DFT results

compound & symmetry & functional & result \\
\hline
MgFeV(P2O7)2 & P1 & r2SCAN+U & Weiss temperature -11 K \\
SrYB12 & P4/mmm & r2SCAN meta-GGA & resistivity × MFP, worst axis 41.8 ×10⁻¹⁶ Ω m² \\